First-principles data

We ran HSE06 (partly with r2SCAN force constants) + T-matrix and Boltzmann transport on H on the O site (H_O) in ZnInGaO4 (R3m) (ordered model, (1 Ga + 3 Zn)-coordinated O site, charge +1, no free-carrier scattering, 1e20 defects/cm³) (remark: the same calculation in r2SCAN missed its lab check on dopants that give free carriers; the real, disordered material conducts heat much less well) and found that its mean phonon-defect scattering rate from the mass change alone (1.5 THz) is 0.020 ns⁻¹.

When C on the Be site (C_Be) in wurtzite BeO (charge -2, C relaxed off the site, like an interstitial beside a vacancy, no free-carrier scattering, 1e20 defects/cm³) is calculated with HSE06 (partly with r2SCAN force constants) + T-matrix and Boltzmann transport (remark: the same calculation in r2SCAN missed its lab check on dopants that give free carriers), the mean phonon-defect scattering rate from the mass change alone (3 THz) is 0.0052 ns⁻¹, the mean phonon-defect scattering rate from the mass change alone (4 THz) is 0.017 ns⁻¹, the mean phonon-defect scattering rate from the mass change alone (6 THz) is 0.097 ns⁻¹, the mean phonon-defect scattering rate from the mass change alone (8 THz) is 0.38 ns⁻¹, the mean phonon-defect scattering rate from the mass change alone (12 THz) is 3.1 ns⁻¹ and the mean phonon-defect scattering rate from the mass change alone (16 THz) is 3.2 ns⁻¹.

When K on Zn's site in wurtzite ZnO (P63mc) (charge -1, no free-carrier scattering, 1e20 defects/cm³) is calculated with PBEsol (partly with r2SCAN force constants) + T-matrix and Boltzmann transport (remark: the same calculation in r2SCAN missed its lab check on dopants that give free carriers), the mean phonon-defect scattering rate from the mass change alone (1.5 THz) is 0.15 ns⁻¹, the mean phonon-defect scattering rate from the mass change alone (2 THz) is 0.50 ns⁻¹, the mean phonon-defect scattering rate from the mass change alone (3 THz) is 5.8 ns⁻¹ and the mean phonon-defect scattering rate from the mass change alone (4 THz) is 14 ns⁻¹.

When Ni on the Si site (Ni_Si) in 4H-SiC (4H polytype, hexagonal (h) Si site, charge -2, 2 unpaired electrons, no free-carrier scattering, 1e20 defects/cm³) is calculated with PBEsol (partly with r2SCAN force constants) + T-matrix and Boltzmann transport (remark: the same calculation in r2SCAN missed its lab check on dopants that give free carriers; leaves out scattering by the defect's spin or reorientation; from a small supercell, whose images affect the defect strongly; the force constants are rough; sensitive to a small gap between the defect's levels), the mean phonon-defect scattering rate from the mass change alone (2 THz) is 0.11 ns⁻¹, the mean phonon-defect scattering rate from the mass change alone (3 THz) is 0.65 ns⁻¹, the mean phonon-defect scattering rate from the mass change alone (4 THz) is 2.8 ns⁻¹, the mean phonon-defect scattering rate from the mass change alone (6 THz) is 40 ns⁻¹, the mean phonon-defect scattering rate from the mass change alone (8 THz) is 90 ns⁻¹ and the mean phonon-defect scattering rate from the mass change alone (12 THz) is 43 ns⁻¹.